Calculated properties

SOGGA run on Sn₂ZnO₃ (space group Pmmn), 2D slab, 2 layers finished: calculated smallest valence-to-conduction band gap at the same k-point = 1.433 eV
HSE06 hybrid DFT run on ordered Hf₀.₆Ti₀.₄Se₁.₆Te₀.₄, selenium-site chlorine (site 1 of 8) in a sheet, 1 in 16 (remark: doubtful: it includes the strain energy of another functional's geometry) finished: substitution energy = -0.34 eV